DFT results

rev-vdW-DF2//r2SCAN+rVV10 gives MoCl5 adsorbed on a full inhibitor layer of aniline (bound by aniline + OH* → C6H6N* + H2O; 2.7 per nm²) on a-TiO2 with a surface OH coverage of 4.1 per nm² (surface cell area 1.46 nm²) (remark: not checked against measurements; includes a rearrangement of the surface; its electronic state is in doubt; one patch of a glass that a learned potential made) an adsorption energy for molecular (undissociated) adsorption, negative if favorable of -1.17 eV. RPBE//r2SCAN+rVV10 predicts that trichloro(cyclopentadienyl)hafnium adsorbed on bare W(110) surface (surface cell area 1.13 nm²) (remark: not checked against measurements; the adsorbed molecule has a nearly broken bond) has an adsorption energy for molecular (undissociated) adsorption, negative if favorable of -0.76 eV.